DFT results

| Compound | Symmetry | Method | ΔEf [eV atom⁻¹] |
|---|---|---|---|
| tantalum niobium tungsten selenide (Ta2NbWSe6) | R3 | DFT (PBEsol) | -0.51 |